Q: What does r2SCAN+U give for Mn2Pd3O8 (#12) (at 300 kelvin)?
A: The median mean free path of heat-carrying phonons is 89 nm, the κ-weighted median phonon speed is 3.3 km s⁻¹ and the median relaxation time τ of the heat carriers is 23 ps.

Q: What does r2SCAN meta-GGA give for SrAl2(PO4)2F2 (P212121) (at 600 K)?
A: The median mean free path of heat-carrying phonons is 2.5 nm, the κ-weighted median phonon speed is 2.0 km s⁻¹ and the median relaxation time τ of the heat carriers is 1.2 ps.

Task: estimate the r2SCAN meta-GGA result for A15 Nb3Ir (at 300 kelvin).
Answer: median mean free path of heat-carrying phonons 61 nm, κ-weighted median phonon speed 2.6 km s⁻¹ and median relaxation time τ of the heat carriers 27 ps

Task: estimate the r2SCAN meta-GGA result for MgGe(BO3)2 (#148) (at 300 kelvin).
Answer: median mean free path of heat-carrying phonons 41 nm, κ-weighted median phonon speed 4.6 km s⁻¹ and median relaxation time τ of the heat carriers 8.4 ps

Q: What does r2SCAN meta-GGA give for Ba3Ru2O9 (#167) (at 600 kelvin)?
A: The median mean free path of heat-carrying phonons is 9.3 nm, the κ-weighted median phonon speed is 2.2 km s⁻¹ and the median relaxation time τ of the heat carriers is 3.6 ps.

Q: What does r2SCAN meta-GGA give for SrAlB3O7 (#67) (at 300 kelvin)?
A: The median mean free path of heat-carrying phonons is 58 nm, the κ-weighted median phonon speed is 4.7 km s⁻¹ and the median relaxation time τ of the heat carriers is 11 ps.

Q: What does r2SCAN+rVV10 give for Ca2LaInSe4 (P2/m) (at 300 K) (remark: These force constants put the top of the spectrum at 230 cm⁻¹, where frozen waves give 243, so the fit is doubtful)?
A: The median mean free path of heat-carrying phonons is 14 nm, the κ-weighted median phonon speed is 1.7 km s⁻¹ and the median relaxation time τ of the heat carriers is 6.6 ps.

Task: estimate the r2SCAN+rVV10 result for KNiPS4 (#136) (at 300 kelvin).
Answer: median mean free path of heat-carrying phonons 5.5 nm, κ-weighted median phonon speed 2.6 km s⁻¹ and median relaxation time τ of the heat carriers 1.7 ps